DFT results

ωB97M-V/SMD//B3LYP-D4 predicts that the aqueous cleavage of the Si-O bond of Si(OSiH3)2(CH3)-OSiH3 (a cluster model of a low-k organosilicate) by water (helped by H3PO4) (3 further explicit waters, etchant at 1 mol/L, associative path) (remark: this method missed its lab check) has an activation free energy at 25 °C (largest rise from the reactants or any earlier minimum) of 105.6 kJ mol⁻¹, a base-10 logarithm of the per-bond Eyring rate in s⁻¹ at 25 °C and an etchant concentration of 1 mol L⁻¹ of -5.7 and a log_10 of the per-bond second-order Eyring rate constant (M⁻¹ s⁻¹) at 25 °C in the dilute limit of -5.7.

ωB97M-V/SMD//B3LYP-D4 gives the acid hydrolysis of the Si–C bond in Si(OH)3-CH2SiH3 (a cluster model of SiC or SiCO) by H3O⁺ in aqueous solution (2 further explicit waters, etchant at 1 mol/L, an alternative to the lowest path found, direct path with no adduct) (remark: this method missed its lab check; probably too high, as the hydronium must stay beside the bond) an activation free energy at 25 °C (largest rise from the reactants or any earlier minimum) of 150.6 kJ mol⁻¹.